## pristine (100) surface of TiN, reaction MoF6 → MoF5* + F* at a full inhibitor layer of 3-hexyne (bound by hexyne → C6H9* + ½ H2; 2.8 per nm²), A = 1.78 nm², P = 10 Pa
transition-state theory on r2SCAN+rVV10 results
remark: not checked against measurements; its electronic state is in doubt; no saddle was found; the products lie above the transition state; with estimated vibrations
log10 of the forward turnover frequency in s⁻¹ at 400 °C, neglecting the reverse reaction: 4.1

## Si3N4 (amorphous, 4.3 F and 4.3 NH per nm² of surface), reaction MoF6 → MoF5* + F* (opening one of the surface's Si-N bonds), A = 1.16 nm², P = 10 Pa
transition-state theory on optB88-vdW//r2SCAN+rVV10 results
remark: r2SCAN+rVV10 missed its lab check on sticking probabilities; a higher saddle may lie on the way; its edge-sharing tetrahedra may be unusually reactive; no saddle was found; one patch of a glass that a learned potential made; the slab has a lower form
log10 of the forward turnover frequency in s⁻¹ at 250 °C, neglecting the reverse reaction: 4.2

## bare Mo(110), reaction MoO2Cl2 → MoO2Cl* + Cl* at a full inhibitor layer of diethyl sulfide (bound by Et2S → C2H5S* + C2H5*; 2.6 per nm²), 1.54 nm² cell, gas at 10 Pa
transition-state theory on rev-vdW-DF2//r2SCAN+rVV10 results
remark: not checked against measurements; the inhibitors move aside, over an unknown barrier; with estimated vibrations
log10 of the forward turnover frequency in s⁻¹ at 400 °C, neglecting the reverse reaction: 4.2

## W(110), with half a layer of O in threefold hollows (2×1), reaction Hf(NMe2)4 → Hf(NMe2)3* + NMe2* (Hf(NMe2)4 = tetrakis(dimethylamido)hafnium), 1.13 nm² cell, gas at 10 Pa
transition-state theory on optB88-vdW//r2SCAN+rVV10 results
remark: r2SCAN+rVV10 missed its lab check on sticking probabilities; no saddle was found; the adsorbed molecule has a nearly broken bond
log10 of the forward turnover frequency in s⁻¹ at 250 °C, neglecting the reverse reaction: 4.1

## amorphous MoO3 slab with a surface OH density of 4.1 per nm², modeling the native oxide on molybdenum, reaction Ru(EtCp)(NC4H4) → RuC11H13N(H)* (in which the surface's O-H bond parts, with what it took from the surface in brackets; Ru(EtCp)(NC4H4) = (ethylcyclopentadienyl)(pyrrolyl)ruthenium), A = 1.46 nm², P = 10 Pa
transition-state theory on rev-vdW-DF2//r2SCAN+rVV10 results
remark: this method missed its lab check on sticking probabilities; a higher saddle may lie on the way; no saddle was found; one patch of a glass that a learned potential made
log10 of the forward turnover frequency in s⁻¹ at 250 °C, neglecting the reverse reaction: 4.2

## amorphous Ta2O5 with 4.7 OH per nm², reaction Ru(EtCp)(NC4H4) → RuC11H13N(H)* (in which the surface's O-H bond parts, with what it took from the surface in brackets; Ru(EtCp)(NC4H4) = (ethylcyclopentadienyl)(pyrrolyl)ruthenium), 1.27 nm² cell, gas at 10 Pa
transition-state theory on rev-vdW-DF2//r2SCAN+rVV10 results
remark: this method missed its lab check on sticking probabilities; no saddle was found; one patch of a glass that a learned potential made; the path is probably at a poor site; the slab has a lower form
log10 of the forward turnover frequency in s⁻¹ at 250 °C, neglecting the reverse reaction: 4.2

## bare cubic TaN(100), distorted, reaction Hf(MeCp)2Me(OMe) → Hf(MeCp)2(OMe)* + Me* (Hf(MeCp)2Me(OMe) = methoxo(methyl)bis(methylcyclopentadienyl)hafnium), A = 1.54 nm², P = 10 Pa
transition-state theory on r2SCAN+rVV10 results
remark: this method missed its lab check on sticking probabilities; a structure isn't fully relaxed; its electronic state is in doubt; no saddle was found; the ideal slab's distortion is peculiar to this cell
log10 of the forward turnover frequency in s⁻¹ at 250 °C, neglecting the reverse reaction: 4.1

## amorphous SiO2 surface with an OH density of 4.1 nm⁻², reaction O-H* + IiPr → O* and (IiPr·H)* (IiPr = 1,3-diisopropylimidazol-2-ylidene), A = 1.45 nm², P = 10 Pa
transition-state theory on r2SCAN+rVV10 results
remark: this method missed its lab check on sticking probabilities; no saddle was found; one patch of a glass that a learned potential made; the reference surface relaxed to a lower form; the slab has a lower form
log10 of the forward turnover frequency in s⁻¹ at 250 °C, neglecting the reverse reaction: 4.3

## amorphous Al2O3 with 7.2 OH per nm², reaction PhPO3H2 → PC6H6O3* + H* (PhPO3H2 = phenylphosphonic acid), 1.11 nm² cell, gas at 10 Pa
transition-state theory on ωB97M-V//r2SCAN+rVV10 results
remark: r2SCAN+rVV10 missed its lab check on sticking probabilities; includes a surface proton's move; no saddle was found; one patch of a glass that a learned potential made; the slab has a lower form
log10 of the forward turnover frequency in s⁻¹ at 250 °C, neglecting the reverse reaction: 4.3

## wz-CoO(0001) with 5.7 bridging OH nm⁻², as a model of the native oxide on cobalt, reaction [C5H7O2]* + MoCl5 → Cl* + [C5H7O2]MoCl4* at a full inhibitor layer of acetylacetone (enol) (bound by Hacac + OH* → C5H7O2* + H2O; 2.8 per nm²), less one molecule per cell,, A = 1.40 nm², P = 10 Pa
transition-state theory on r2SCAN+rVV10 results
remark: not checked against measurements; with estimated vibrations
log10 of the forward turnover frequency in s⁻¹ at 400 °C, neglecting the reverse reaction: 4.1

## amorphous WO3 with 4.1 OH per nm² (a model of tungsten's native oxide), reaction aniline → C6H7N(H)* (in which the surface's O-H bond parts, with what it took from the surface in brackets), 1.46 nm² cell, gas at 10 Pa
transition-state theory on HSE06-D3(BJ)//r2SCAN+rVV10 results
remark: r2SCAN+rVV10 missed its lab check on sticking probabilities; no saddle was found; one patch of a glass that a learned potential made
log10 of the forward turnover frequency in s⁻¹ at 250 °C, neglecting the reverse reaction: 4.4

## GaN(0001), with OH on three in four of the top Ga atoms and H2O on the rest, reaction SiMe3(NMe2) → SiC5H15N(H)* (in which the surface's O-H bond parts, with what it took from the surface in brackets; SiMe3(NMe2) = (dimethylamino)trimethylsilane), 1.05 nm² cell, gas at 10 Pa
transition-state theory on HSE06-D3(BJ)//r2SCAN+rVV10 results
remark: r2SCAN+rVV10 missed its lab check on sticking probabilities; no saddle was found; the polar slab has an unscreened field; the slab has a lower form
log10 of the forward turnover frequency in s⁻¹ at 250 °C, neglecting the reverse reaction: 4.3

## amorphous HfO2 surface with an OH density of 6.7 nm⁻², reaction PhPO3H2 → C6H6O3P* + H* (by O-H scission; PhPO3H2 = phenylphosphonic acid), A = 1.19 nm², P = 10 Pa
transition-state theory on r2SCAN+rVV10 results
remark: this method missed its lab check on sticking probabilities; no saddle was found; one patch of a glass that a learned potential made
log10 of the forward turnover frequency in s⁻¹ at 250 °C, neglecting the reverse reaction: 4.3

## unpassivated, adsorbate-free p(2x2) Si(100) with asymmetric surface dimers, reaction BCl3 → BCl2* + Cl*, A = 1.18 nm², P = 10 Pa
transition-state theory on rev-vdW-DF2//r2SCAN+rVV10 results
remark: this method missed its lab check on sticking probabilities; no saddle was found
log10 of the forward turnover frequency in s⁻¹ at 250 °C, neglecting the reverse reaction: 4.3